First-principles data

Cu4Ge2HI4Br (P-3m1)
functional: HSE06+D3
enthalpy of formation: -0.23 eV per atom

Ba3Ir2O9 (P63/mmc)
functional: HSE06 hybrid DFT
enthalpy of formation: -1.68 eV per atom